First-principles data

* S2Sc3Se (Immm): HISS+SOC electronic density of states near the Fermi level (within about 0.2 eV) 0.391 states/eV per atom
* dititanium carbide (Ti2C) (P4_2/mnm), on the lattice of Zr2C: SCAN electronic density of states near the Fermi level (within about 0.2 eV) 0.862 states/eV per atom